Calculated properties

With r²SCAN, we obtain for cubic Ti3Ge in Pm-3m, no. 221 a ΔH_f of -0.4 eV per atom.
With r²SCAN, we obtain for BaAlGe in P63/mmc a net magnetic moment μ of 0.0 μ_B/atom.
Calculations on rhombohedral Th2Y3P4 in R-3m, no. 166 with r²SCAN+rVV10 yield a net magnetic moment μ of 0.1 μ_B/atom.
With r²SCAN+rVV10, we obtain for tetragonal ZnBaCl4 in I41/a, no. 88 a ΔH_f of -2.2 eV per atom.
Calculations on rhombohedral FeMgNaF6 in R3, no. 146 with r²SCAN+U yield a volumetric mass density of 3.20 g/cm^3 and a formation energy ΔE_cp relative to the most competing phases of 23 meV/atom.
With an optimally tuned hybrid (PBE-based), we obtain for trigonal Sc2Sb3Te3Br9 in P31m, no. 157 an optimally tuned short-range exact-exchange fraction of 24.8 % and a spread Ω of the Wannier function used in the optimal tuning of 4.60 Å².
With r²SCAN, we obtain for monoclinic TiMn2Br7 in Cm, no. 8 a ΔH_f of -1.3 eV per atom.
Calculations on monoclinic MgSrLi2P2 in P2/m, no. 10 with r²SCAN yield a net magnetic moment μ of 0.0 μ_B/atom.
With GGA-PBE, we obtain for Nd2Co2SiC in Immm (remark: 4f moments left out) a net magnetic moment μ of 0.0 μ_B/atom.
With r²SCAN, we obtain for tetragonal ScYGe in I4/mmm, no. 139 a cell volume per atom of 23 Å³/atom.
With r²SCAN+rVV10, we obtain for Cs2NiSe6 in C2/m a volumetric mass density of 4.63 g/cm^3, a formation energy ΔE_cp relative to the most competing phases of 149 meV/atom and a cohesive energy E_c of 3.06 eV per atom.
With GGA-PBE, we obtain for orthorhombic Au2Eu2BaSb2 in Immm, no. 71 a ΔH_f of -0.9 eV per atom.
With r²SCAN+U, we obtain for CuV2O6 in Pm a volumetric mass density of 4.30 g/cm^3 and a formation energy ΔE_cp relative to the most competing phases of 80 meV/atom.
Calculations on tetragonal RuNaP in P4/nmm, no. 129 (no spin) with r²SCAN yield a theoretical energy band gap of 0.0 eV.
With r²SCAN+rVV10, we obtain for orthorhombic MnSmCsSe3 in Cmcm, no. 63 a volumetric mass density of 5.13 g/cm^3 and a formation energy ΔE_cp relative to the most competing phases of -2 meV/atom.
With r²SCAN, we obtain for Ni4B3 in C2/c a Ni d-band mismatch vs. Cu (occupied states) of 0.58 eV.